Calculated properties

[MACE-MPA-0 (machine-learned potential)] O8Si3Zr (space group P3, #143), neutral oxygen vacancy (V_O) (site 4 of 4), 36-site supercell, all Δμ = 0 relative to the elemental phases: E_form = 5.77 eV